Within PBEsol, a (010) slab of Al6P2As3Sb [Cm] (thickness t = 6.1 Å) is found to have an electron affinity of 4.5 eV.

Within PBE+SOC, an atomically thin sheet of In3Al3Se4Te2 (remark: doubtful) is found to have an electron affinity of 3.5 eV.